DFT results

Calculations on gaseous Co(SiH3)(CO)⁺ (doublet, rearranged, cation of: carbonyl(silyl)cobalt) with ωB97X-D3(BJ) yield a Hirshfeld charge of the cobalt atom of 0.35 e and a Co Hirshfeld spin population of 1.42.